| crystal | space group | method | result | observed |
|---|---|---|---|---|
| scheelite-type KRuO4 | - | r2SCAN+rVV10 | density 3.49 g/cm^3; ΔE vs. competing phases -6 meV atom⁻¹; cohesive energy E_c 4.41 eV/atom | density = 3.32 g/cm³ |
| Lu2Zr4SnSb2 | I4/mmm | r²SCAN | cell volume per atom 23.8 Å3/atom | - |
| CoMnVN3 | No. 9 | r²SCAN | maximum local magnetic moment 3.49 Bohr magnetons; saturation magnetization 0.35 T; absolute value of the spin polarization at E_F 100 % | - |
| PbGa2Br8 | No. 12 | rev-vdW-DF2 | density 4.29 g/cm^3; ΔE vs. competing phases 1 meV atom⁻¹ | - |
| kutnahorite (CaMn(CO3)2) | - | r²SCAN | maximum local magnetic moment 4.26 Bohr magnetons; saturation magnetization 0.00 T; ferromagnetic stabilization energy relative to the lowest competing magnetic order -4 meV per magnetic atom | - |
| K2PbO3 | No. 36 | HSE06 | calculated direct band gap 2.75 eV | - |
| ScVO4 | No. 63 | r2SCAN+U | E_f -3.05 eV/atom | - |
| orthorhombic LiO2 | - | r2SCANh | calculated energy gap 1.65 eV | - |
| Na5Mn3F12 | P-1 | r2SCAN+U | density 3.36 g/cm^3; ΔE vs. competing phases 2 meV atom⁻¹ | - |
| KCa2Sb2 | I4/mmm | r²SCAN | maximum local magnetic moment 0.13 Bohr magnetons; saturation magnetization 0.00 T; ferromagnetic stabilization energy relative to the lowest competing magnetic order -12 meV per magnetic atom | - |
| LuTi3(BO3)4 | No. 155 | r²SCAN | density 4.50 g/cm^3; ΔE vs. competing phases 49 meV atom⁻¹; cohesive energy E_c 6.81 eV/atom | - |
| CsAu2As | No. 227 | HSEsol | E_f -0.28 eV/atom | - |